DFT results

tetragonal P42/nmc Hf0.5Zr0.5O2 with Y and P substituting 9.38% and 9.38% of the cations, respectively, relaxed lattice parameters and positions (zero stress), one Hf13Zr13Y3P3O64 SQS, no configurational averaging
functional: HSE06
remark: not checked against measurements; the tetragonal cell is distorted, and is tetragonal only on average
computed energy gap (counting any defect levels): 5.68 eV

w-aluminum nitride, Fe_i, charge state +2, free-carrier scattering neglected, directionally averaged
functional: PBEsol (partly with r²SCAN force constants) + T-matrix and Boltzmann transport
remark: the same calculation in r2SCAN missed its lab check on dopants that give free carriers; the defect's scattering is probably a little low
critical defect density nc for a 10% loss of lattice thermal conductivity (LTC) at 300 K: 8.1e+18 per cm³
critical defect density nc for a 50% loss of lattice thermal conductivity (LTC) at 300 K: 9.7e+19 per cm³

CO on Si-terminated tetragonal MoSi2(112) with 2.4 preadsorbed Cl atoms per nm², slab area 1.65 × 10⁻¹⁴ cm² per cell
functional: rev-vdW-DF2
shortest C-Mo distance (adsorbate C, surface Mo): 2.01 Å
C–O bond length in the adsorbate: 1.16 Å

Ga dangling bond (backed by three N) with added O near the interface of SiO2 on the polar faces of GaN, 0.6 Å deep in GaN, interface 1, Ga-face (0001) GaN/SiO2
functional: HSE06
remark: one site in one model; the site was built around H, so may be tight; a lower structure may be missing; the passivant also bonds to other atoms; not checked against measurements
reaction energy ΔE of passivation by atom exchange with O2 molecules, for a Fermi level in the middle of the GaN band gap (ΔE < 0 if exothermic): -0.67 eV
passivation reaction energy (negative if exothermic) from H2O, releasing H2 (Fermi level at mid-gap of GaN): 1.94 eV